DFT results

| Crystal | Method | Remark | Highest occupied level relative to the bulk valence band maximum [eV] | Lowest empty level relative to the bulk conduction band minimum [eV] |
|---|---|---|---|---|
| Σ37 (610)[001] symmetric tilt grain boundary in diamond-cubic Si | PBEsol | from thin grains and few k-points, so it can be tenths of an eV off | -0.24 | 0.15 |
| m-HfO2 (-311) twin boundary | PBEsol | from thin grains and few k-points, so it can be tenths of an eV off; the two grains' band edges are offset, which narrows the gap | 0.12 | -0.06 |
| symmetric Σ17 (223) tilt boundary about [1-10] in diamond-structured C | PBEsol | from thin grains and few k-points, so it can be tenths of an eV off; a lower structure may exist | -0.26 | -0.18 |
| (-311) interface between twin-related β-Ga2O3 domains | r²SCAN | from thin grains and few k-points, so it can be tenths of an eV off; the two grains' band edges are offset, which narrows the gap | 0.25 | -0.06 |
| Σ21 (111) twist grain boundary in rock-salt MgO | r²SCAN | from thin grains and few k-points, so it can be tenths of an eV off; the two grains' band edges are offset, which narrows the gap | 0.03 | -0.07 |
| the (101)[010] symmetric tilt grain boundary in rutile TiO2 | PBEsol | from thin grains and few k-points, so it can be tenths of an eV off; may depend on the cell's size; a lower structure may exist | -0.06 | 0.07 |
| m-ZrO2 (-101) twin boundary | PBEsol | from thin grains and few k-points, so it can be tenths of an eV off | 0.07 | 0.01 |
| Σ = 3 (55-7)/(-1-13) asymmetrical tilt boundary about [1-10] in germanium with the diamond cubic structure | r²SCAN | from thin grains and few k-points, so it can be tenths of an eV off; the two grains' band edges are offset, which narrows the gap; a lower structure may exist; may depend on the cell's size | -0.13 | -0.06 |
| the (312) twin boundary in rutile SnO2 | r²SCAN | from thin grains and few k-points, so it can be tenths of an eV off; the two grains' band edges are offset, which narrows the gap; a lower structure may exist; may depend on the cell's size | 0.49 | -0.26 |